Calculated properties

a-SiO2 with a surface OH coverage of 4.1 per nm², AlCl3 adsorbed, 1.45 nm² supercell
functional: r²SCAN+rVV10
remark: not checked against measurements; one patch of a glass that a learned potential made; the reference surface relaxed to a lower form; the slab has a lower form
adsorption energy of the intact molecule, negative when bound: -1.88 eV